When P_{i} migration in orthorhombic iridium monosilicide (IrSi) (Pnma, orthorhombic) (host Si pushed off its site and replaced by P in the relaxed initial state) is calculated with r²SCAN (remark: not checked against measurements; the lowest interstitial has a host atom off its site, which may take a high barrier to reach; in the undisturbed crystal it would dissolve less, bind to vacancies more strongly and perhaps move faster; one hop wasn't confirmed by a DFT saddle, so a barrier may be higher), the Em in the (001) plane (w/o ZPE) is 1.63 eV and the migration energy Em within the (001) plane including zero-point energy is 1.62 eV.